Calculated properties

When the point defect Pb_Sb (site 4 of 5) in monoclinic BeSb2 [C2/c, no. 15] (6.25% Pb) is calculated with r²SCAN, the lattice parameter a is 11.88 Å, the lattice parameter b is 11.91 Å, the unit-cell parameter c is 9.415 Å, the average nearest-neighbor distance at the 2-coordinate dopant site is 2.504 Å and the relative change in mean atomic volume is 0.584 %. We ran r2SCAN+rVV10 on the point defect Br_Ag in orthorhombic AgC4N3 [Ima2, no. 46] (1 in 4) and found that its lattice parameter a is 7.729 Å, its unit-cell parameter c is 6.546 Å, its average nearest-neighbor distance at the 3-coordinate dopant site is 2.342 Å and its relative change in mean atomic volume is 2.257 %. We ran r²SCAN on the point defect Br_Cl (site 1 of 2) in tetragonal Cl5Fr2STa [I4mm, no. 107] (1 in 20) and found that its lattice parameter a is 7.401 Å, its unit-cell parameter c is 10.85 Å, its mean dopant–nearest-neighbour distance is 2.806 Å and its relative change in mean atomic volume is 0.776 %. When tetragonal Ag2GaY3 [P4/mmm, no. 123] is calculated with r²SCAN, the lattice parameter a is 3.599 Å, the unit-cell parameter c is 10.87 Å, the theoretical density is 6.512 g/cm3, the mean nearest-neighbour distance is 3.116 Å and the mean separation ⟨d⟩ between gallium and its 8 closest neighbors is 3.096 Å. We ran r²SCAN on tetragonal BiPd6Ti [P4/mmm, no. 123] and found that its lattice parameter a is 3.994 Å and its unit-cell parameter c is 8.025 Å. When the point defect Ag_Si in wurtzite-derived BeN2Si (1 in 8) is calculated with HSE06, the lattice parameter a is 5.026 Å, the lattice parameter b is 5.784 Å, the unit-cell parameter c is 4.718 Å, the average nearest-neighbor distance at the 4-coordinate dopant site is 2.066 Å and the relative change in mean atomic volume is 3.527 %. When the point defect Zr_Hf in rhombohedral GeHfO3 [R3m, no. 160] (1 in 9) is calculated with PBEsol, the lattice parameter a is 5.769 Å, the unit-cell parameter c is 7.275 Å, the average nearest-neighbor distance at the 6-coordinate dopant site is 2.110 Å and the relative change in mean atomic volume is 0.199 %. When S substituting for Se in chalcopyrite AgAlSe2 [I-42d] (1 in 16) is calculated with HSE06, the lattice parameter a is 5.996 Å, the unit-cell parameter c is 10.94 Å, the average nearest-neighbor distance at the 4-coordinate dopant site is 2.435 Å and the relative change in mean atomic volume is -0.926 %.